| formula | symmetry | functional | result |
|---|---|---|---|
| Li2UO4 | #55 | HSE06 | theoretical energy gap 4.1 eV |
| LiRhGe | #62 | r2SCAN | crystal density 6.47 g/cm³; atomization energy per atom 4.21 eV/atom; electronic density of states at the Fermi level N(E_F) 0.271 per eV per atom |
| MgFe2SnS6 | P-3m1 | HSE06 | theoretical smallest direct band-gap energy E_g,dir 1.36 eV |
| RbFe(CO3)2 | #148 | r2SCAN | total magnetic moment per atom 0.0 μB/atom |
| corundum-type Cr2O3 | - | r2SCAN+U | energy difference ΔE = E(AFM) − E(FM) with both states in the same structure -58.4 meV per magnetic atom; change in the magnetic energy difference (antiparallel minus parallel) per 1% volume increase 4.11 meV per magnetic atom; volume expansion with ferromagnetically aligned spins relative to antiferromagnetically aligned spins 1.09 %; local moment size ratio m_FM/m_AFM 1.03; proportion of the energy gain from antiparallel spin ordering removed by expanding the cell volume by 1% 7.0 %; energy difference E_FM − E_AFM at the same geometry 58 meV per magnetic atom |
| WAlGe | I4mm | PBE | cell volume per atom 15 Å³ per atom |
| Li3CrO4 | I-42m | r2SCAN+U | crystal density 2.74 g/cm³; decomposition energy (negative if stable) 15 meV per atom |
| Cs3LiS2 | #11 | DD-r2SCANH with spin-orbit coupling | theoretical energy gap 4.2 eV |
| LaRu2Si2 | #139 | PBE | ΔE_f -0.9 eV/atom |
| Na2S2O6 | #12 | PBE | cell volume per atom 14 Å³ per atom |
| KICl2 | #38 | r2SCAN | total magnetic moment per atom 0.0 μB/atom |
| BeB2O4 | #9 | HSE06 | high-frequency dielectric constant ε_∞ 2.89; lowest optical phonon frequency at Γ 248 cm⁻¹; highest zone-centre phonon wavenumber with the longitudinal-optical (LO) correction 1340 cm⁻¹ |
| Cr2NbWO8 | #5 | r2SCAN | cell volume per atom 11 Å³ per atom |
| Cs4PbMnS4 | #82 | PBE | largest atomic magnetic moment 3.87 Bohr magnetons; μ_0M_s 0.00 T; energy change from FM to the most stable non-FM ordering -33 meV per magnetic atom |
| CuPO4 | #15 | vdW-DF3-opt2 | ΔE_f -1.5 eV/atom |
| Tl2Cd3(CN2)4 | #164 | r2SCAN+rVV10 | crystal density 5.87 g/cm³; decomposition energy (negative if stable) 37 meV per atom; atomization energy per atom 4.59 eV/atom |
| RbH3S2 | #36 | r2SCAN+D3 | crystal density 2.13 g/cm³; decomposition energy (negative if stable) 13 meV per atom |
| Sr2AuTaO6 | I4/m | r2SCANh | theoretical energy gap 1.8 eV |
| VSb | Cmcm | PBE | crystal density 6.90 g/cm³; decomposition energy (negative if stable) 86 meV per atom; atomization energy per atom 4.09 eV/atom; electronic density of states at the Fermi level N(E_F) 0.38 per eV per atom |
| Li3Ba2NbN4 | #15 | r2SCANh | theoretical smallest direct band-gap energy E_g,dir 3.57 eV; crystal density 4.82 g/cm³; decomposition energy (negative if stable) 2 meV per atom |
| CaLu2HfO6 | P21 | r2SCANh | ΔE_f -3.7 eV/atom |
| Cs3PtF | #167 | r2SCAN | total magnetic moment per atom 0.0 μB/atom |
| Li3B2 | #187 | r2SCAN | ΔE_f -0.1 eV/atom |
| spinel Mn2CrO4 | #227 | r2SCAN+U | cell volume per atom 11 Å³ per atom |